Computed values

crystal  space group  functional  largest atomic moment [μB]  magnetisation [T]  lead of parallel spins over the best other order [meV per magnetic atom]
FeAlTeO6  P-42_1m  r2SCAN  3.89  0.00  -101